Calculated properties

According to r2SCAN, Rh$_{2}$NiNb$_{2}$ (space group No. 12) has a mean atoms-in-molecules (AIM) charge on Nb of 1.11 e, a mean atoms-in-molecules (AIM) charge on Ni of -0.40 e and a mean atoms-in-molecules (AIM) charge on Rh of -0.91 e.

At the r2SCAN level, Pd8Ga2Sn (space group C2/m) shows a mean atoms-in-molecules (AIM) charge on Pd of -0.27 e, a mean atoms-in-molecules (AIM) charge on Ga of 0.69 e and a mean atoms-in-molecules (AIM) charge on Sn of 0.80 e.

According to r²SCAN+rVV10, Pd$_{2}$CoTe$_{6}$ (space group No. 162) has a mean atoms-in-molecules (AIM) charge on Co of 0.15 e, a mean atoms-in-molecules (AIM) charge on Pd of -0.18 e and a mean atoms-in-molecules (AIM) charge on Te of 0.03 e.

At the r²SCAN+rVV10 level, Rb$_{4}$OTe (space group No. 63) shows a mean atoms-in-molecules (AIM) charge on Rb of 0.75 e, a mean atoms-in-molecules (AIM) charge on O of -1.49 e and a mean atoms-in-molecules (AIM) charge on Te of -1.49 e.

At the r2SCAN level, GaCuIr (space group No. 187) shows a mean atoms-in-molecules (AIM) charge on Ir of -0.73 e, a mean atoms-in-molecules (AIM) charge on Cu of 0.12 e and a mean atoms-in-molecules (AIM) charge on Ga of 0.60 e.

According to r2SCAN, Ni$_{2}$KSe$_{3}$ (space group No. 166) has a mean atoms-in-molecules (AIM) charge on K of 0.82 e, a mean atoms-in-molecules (AIM) charge on Ni of 0.38 e and a mean atoms-in-molecules (AIM) charge on Se of -0.53 e.

At the r2SCAN level, ScNaS$_{2}$ (space group No. 166) shows a mean atoms-in-molecules (AIM) charge on Na of 0.86 e, a mean atoms-in-molecules (AIM) charge on Sc of 1.89 e and a mean atoms-in-molecules (AIM) charge on S of -1.38 e.

At the r²SCAN+rVV10 level, Sr2TeS (space group R-3m) shows a mean atoms-in-molecules (AIM) charge on Sr of 1.50 e, a mean atoms-in-molecules (AIM) charge on Te of -1.46 e and a mean atoms-in-molecules (AIM) charge on S of -1.54 e.